Calculated properties

| Compound | Space group | System | Method | Result |
|---|---|---|---|---|
| orthorhombic RhIrO₄ | Cmmm | - | PBE | unit-cell edge length a 6.388 angstrom; cell parameter along the b axis 6.445 angstrom; unit-cell parameter c 3.152 angstrom; density ρ 9.192 g cm⁻³; mean nearest-neighbour distance 1.972 angstrom; shortest Ir–neighbor distance in the first coordination shell 1.952 angstrom |
| trigonal ordered Sn₀.₅Ge₀.₅TiO₄ | P3 | at 3 GPa | r2SCAN | unit-cell edge length a 5.240 angstrom; unit-cell parameter c 9.770 angstrom; density ρ 2.967 g cm⁻³; mean nearest-neighbour distance 1.777 angstrom; shortest O–neighbor distance in the first coordination shell 1.711 angstrom; longest O bond length in the first coordination shell 1.933 angstrom |
| Ni3Zn3GaSb | Amm2 | at 12 GPa | PBEsol | unit-cell edge length a 4.168 angstrom; cell parameter along the b axis 5.251 angstrom; unit-cell parameter c 9.095 angstrom; density ρ 9.405 g cm⁻³; mean nearest-neighbour distance 2.473 angstrom; shortest Ga–neighbor distance in the first coordination shell 2.456 angstrom |
| orthorhombic ordered Zr₀.₂₅Ti₀.₇₅Si₀.₅Ge₀.₅ | Pmm2 | - | PBEsol | unit-cell edge length a 3.705 angstrom; cell parameter along the b axis 7.505 angstrom; unit-cell parameter c 4.551 angstrom; density ρ 5.724 g cm⁻³; mean nearest-neighbour distance 2.624 angstrom |
| trigonal ordered Mg₀.₂₅Cd₀.₇₅O | P3m1 | - | LDA | unit-cell edge length a 3.464 angstrom; unit-cell parameter c 11.32 angstrom; density ρ 6.006 g cm⁻³; mean nearest-neighbour distance 2.086 angstrom; shortest Cd–neighbor distance in the first coordination shell 2.151 angstrom; longest Cd bond length in the first coordination shell 2.181 angstrom |
| cubic NiPd₂In | F-43m | at 2 GPa | PBEsol | unit-cell edge length a 6.155 angstrom; density ρ 11.01 g cm⁻³; mean nearest-neighbour distance 2.665 angstrom; shortest Pd–neighbor distance in the first coordination shell 2.665 angstrom; longest Pd bond length in the first coordination shell 2.665 angstrom; ΔV/V0 -1.126 % |
| orthorhombic ordered GeS₀.₅Se₀.₅ | Pmn2₁ | +1.6% biaxial strain in the (010) plane | rev-vdW-DF2 | unit-cell edge length a 3.850 angstrom; cell parameter along the b axis 10.74 angstrom; unit-cell parameter c 4.423 angstrom; density ρ 4.656 g cm⁻³; mean nearest-neighbour distance 2.516 angstrom; shortest S–neighbor distance in the first coordination shell 2.441 angstrom |
| tetragonal ordered Zr₀.₇₅Ti₀.₂₅O₂ | I-42m | - | PBE | unit-cell edge length a 5.070 angstrom; unit-cell parameter c 10.56 angstrom; density ρ 5.499 g cm⁻³; mean nearest-neighbour distance 1.988 angstrom; shortest O–neighbor distance in the first coordination shell 1.859 angstrom; longest O bond length in the first coordination shell 2.234 angstrom |